Q: What does r2SCAN ΔSCF on HSE06 geometries give for a Si atom (bonded to 1 H at 1.50 Å and 4 O at 1.65 to 1.78 Å; bonded to the added H; 5.1 Å into the amorphous SiO2 from the other interface) at interstitial H (charge -1; 6.0 Å into the amorphous SiO2 from the interface) in a stack of SiO2/Si(111) stack (remark: atoms' shifts narrowly missed their lab check; one small model of the interface; the frozen core made Si's shifts 12% too large in test molecules; includes this model's interface dipole)?
A: The Si 2p core-level shift relative to the mean binding energy inside defect-free Si is 1.94 eV.